Calculated properties

Formula, Space group, Case, Theory, Remark, Highest stable charge [e], Lowest stable charge [e]
zinc blende indium monoarsenide, F-43m, Li substituting for In (Li_In), r2SCAN+rVV10 with HSE06 band edges, a further charge may be stable; this method missed its lab check, 0.00, -2
In4AsP3, P-43m, "Sn on P's site, an ordered alloy", DD-RSH-CAM, this method missed its lab check, 1, -1
IGZO, R3m, Re substituting for Ga (Re_Ga), HSE06, a further charge may be stable, 4, 0.00
hafnium zirconate, Cmmm, Gd substituting for Hf (Gd_Hf), r2SCAN with HSE06 band edges, a further charge may be stable; this method missed its lab check, 0.00, -1